DFT results

VO2F [#9] / r2SCAN meta-GGA / max. phonon frequency 1068 cm⁻¹ / highest LO phonon frequency at Γ 1049 cm⁻¹ / average phonon wavenumber 394 cm⁻¹ / Debye temperature from the first moment of the phonon density of states 755 K / largest gap in the phonon spectrum 31 cm⁻¹ / phonon zero-point energy EZP 73.2 meV atom⁻¹
SrSiF6 [R-3m] / r2SCAN meta-GGA (remark: has imaginary modes) / max. phonon frequency 840 cm⁻¹ / highest LO phonon frequency at Γ 840 cm⁻¹
K2CO3 [#14] / r2SCAN meta-GGA / max. phonon frequency 1514 cm⁻¹ / highest LO phonon frequency at Γ 1514 cm⁻¹ / average phonon wavenumber 436 cm⁻¹ / Debye temperature from the first moment of the phonon density of states 836 K / largest gap in the phonon spectrum 415 cm⁻¹ / phonon zero-point energy EZP 81.1 meV atom⁻¹
Ag5OF5 [#12] / r2SCAN meta-GGA (remark: has imaginary modes; may be too low, without LO-TO splitting) / max. phonon frequency 375 cm⁻¹
Fr2VCl6 [#139] / r2SCAN+U+rVV10 / max. phonon frequency 366 cm⁻¹ / highest LO phonon frequency at Γ 366 cm⁻¹ / average phonon wavenumber 149 cm⁻¹ / Debye temperature from the first moment of the phonon density of states 285 K / largest gap in the phonon spectrum 63 cm⁻¹ / phonon zero-point energy EZP 27.6 meV atom⁻¹
β-Ag2Te / r2SCAN meta-GGA (remark: may be too low, without LO-TO splitting) / max. phonon frequency 143 cm⁻¹
CaGe2NbO7 [#5] / r2SCAN meta-GGA / max. phonon frequency 901 cm⁻¹ / highest LO phonon frequency at Γ 901 cm⁻¹ / average phonon wavenumber 382 cm⁻¹ / Debye temperature from the first moment of the phonon density of states 732 K / largest gap in the phonon spectrum 98 cm⁻¹ / phonon zero-point energy EZP 71.0 meV atom⁻¹
alpha-alane (AlH3) / r2SCAN meta-GGA / max. phonon frequency 2069 cm⁻¹ / average phonon wavenumber 935 cm⁻¹ / Debye temperature from the first moment of the phonon density of states 1795 K / largest gap in the phonon spectrum 488 cm⁻¹ / phonon zero-point energy EZP 174.0 meV atom⁻¹ / specific heat at constant volume at 298 K 1.27 J/g·K
La2Mo2O7 [#88] / r2SCAN+U / max. phonon frequency 685 cm⁻¹ / average phonon wavenumber 319 cm⁻¹ / Debye temperature from the first moment of the phonon density of states 612 K / largest gap in the phonon spectrum 58 cm⁻¹ / phonon zero-point energy EZP 59.3 meV atom⁻¹ / specific heat at constant volume at 298 K 0.379 J/g·K
Na2CaVO(PO4)2 [#62] / r2SCAN+U / max. phonon frequency 1152 cm⁻¹ / highest LO phonon frequency at Γ 1152 cm⁻¹ / average phonon wavenumber 448 cm⁻¹ / Debye temperature from the first moment of the phonon density of states 860 K / largest gap in the phonon spectrum 254 cm⁻¹ / phonon zero-point energy EZP 83.4 meV atom⁻¹
ZnSb2O4 [#135] / r2SCAN meta-GGA / max. phonon frequency 740 cm⁻¹ / average phonon wavenumber 306 cm⁻¹ / Debye temperature from the first moment of the phonon density of states 587 K / largest gap in the phonon spectrum 52 cm⁻¹ / phonon zero-point energy EZP 56.9 meV atom⁻¹ / specific heat at constant volume at 298 K 0.377 J/g·K
CaBe2P2 [#164] / r2SCAN meta-GGA / max. phonon frequency 569 cm⁻¹ / highest LO phonon frequency at Γ 569 cm⁻¹ / average phonon wavenumber 321 cm⁻¹ / Debye temperature from the first moment of the phonon density of states 616 K / largest gap in the phonon spectrum 34 cm⁻¹ / phonon zero-point energy EZP 59.7 meV atom⁻¹
RbCeSe2 [#166] / r2SCAN+rVV10 / max. phonon frequency 196 cm⁻¹ / highest LO phonon frequency at Γ 196 cm⁻¹ / average phonon wavenumber 108 cm⁻¹ / Debye temperature from the first moment of the phonon density of states 206 K / largest gap in the phonon spectrum 0 cm⁻¹ / phonon zero-point energy EZP 20.0 meV atom⁻¹
Ba3OS2 [#164] / r2SCAN+rVV10 / max. phonon frequency 331 cm⁻¹ / highest LO phonon frequency at Γ 331 cm⁻¹ / average phonon wavenumber 138 cm⁻¹ / Debye temperature from the first moment of the phonon density of states 265 K / largest gap in the phonon spectrum 0 cm⁻¹ / phonon zero-point energy EZP 25.7 meV atom⁻¹
Sr3MnTiO7 [#107] / r2SCAN+U / max. phonon frequency 858 cm⁻¹ / highest LO phonon frequency at Γ 712 cm⁻¹ / average phonon wavenumber 314 cm⁻¹ / Debye temperature from the first moment of the phonon density of states 602 K / largest gap in the phonon spectrum 29 cm⁻¹ / phonon zero-point energy EZP 58.3 meV atom⁻¹
half-Heusler FeZrTe / r2SCAN meta-GGA / max. phonon frequency 318 cm⁻¹ / highest LO phonon frequency at Γ 318 cm⁻¹ / average phonon wavenumber 188 cm⁻¹ / Debye temperature from the first moment of the phonon density of states 361 K / largest gap in the phonon spectrum 12 cm⁻¹ / phonon zero-point energy EZP 35.0 meV atom⁻¹
In2SnTeO8 [#65] / r2SCAN meta-GGA / max. phonon frequency 803 cm⁻¹ / highest LO phonon frequency at Γ 798 cm⁻¹ / average phonon wavenumber 373 cm⁻¹ / Debye temperature from the first moment of the phonon density of states 716 K / largest gap in the phonon spectrum 0 cm⁻¹ / phonon zero-point energy EZP 69.4 meV atom⁻¹
Y3BiO7 [#63] / r2SCAN meta-GGA / max. phonon frequency 720 cm⁻¹ / average phonon wavenumber 318 cm⁻¹ / Debye temperature from the first moment of the phonon density of states 609 K / largest gap in the phonon spectrum 0 cm⁻¹ / phonon zero-point energy EZP 59.1 meV atom⁻¹ / specific heat at constant volume at 298 K 0.375 J/g·K
CaGe2O5 [#55] / r2SCAN meta-GGA / max. phonon frequency 794 cm⁻¹ / average phonon wavenumber 410 cm⁻¹ / Debye temperature from the first moment of the phonon density of states 786 K / largest gap in the phonon spectrum 0 cm⁻¹ / phonon zero-point energy EZP 76.2 meV atom⁻¹ / specific heat at constant volume at 298 K 0.539 J/g·K
Ag2CdGeS4 [#33] / r2SCAN meta-GGA / max. phonon frequency 399 cm⁻¹ / highest LO phonon frequency at Γ 399 cm⁻¹ / average phonon wavenumber 180 cm⁻¹ / Debye temperature from the first moment of the phonon density of states 345 K / largest gap in the phonon spectrum 56 cm⁻¹ / phonon zero-point energy EZP 33.5 meV atom⁻¹
Ag3SbSe2S2 [#5] / r2SCAN+rVV10 / max. phonon frequency 353 cm⁻¹ / highest LO phonon frequency at Γ 353 cm⁻¹ / average phonon wavenumber 138 cm⁻¹ / Debye temperature from the first moment of the phonon density of states 265 K / largest gap in the phonon spectrum 78 cm⁻¹ / phonon zero-point energy EZP 25.7 meV atom⁻¹
BaSrMgWO6 [#216] / r2SCAN meta-GGA / max. phonon frequency 839 cm⁻¹ / average phonon wavenumber 325 cm⁻¹ / Debye temperature from the first moment of the phonon density of states 623 K / largest gap in the phonon spectrum 91 cm⁻¹ / phonon zero-point energy EZP 60.4 meV atom⁻¹ / specific heat at constant volume at 298 K 0.373 J/g·K
AlTa2O6 [#136] / r2SCAN meta-GGA / max. phonon frequency 834 cm⁻¹ / average phonon wavenumber 398 cm⁻¹ / Debye temperature from the first moment of the phonon density of states 763 K / largest gap in the phonon spectrum 17 cm⁻¹ / phonon zero-point energy EZP 73.9 meV atom⁻¹ / specific heat at constant volume at 298 K 0.337 J/g·K
type-II clathrate Ge / r2SCAN meta-GGA / max. phonon frequency 288 cm⁻¹ / average phonon wavenumber 189 cm⁻¹ / Debye temperature from the first moment of the phonon density of states 362 K / largest gap in the phonon spectrum 8 cm⁻¹ / phonon zero-point energy EZP 35.1 meV atom⁻¹ / specific heat at constant volume at 298 K 0.317 J/g·K; vs experiment: Ge (diamond, Fd-3m): Debye temperature = 370 K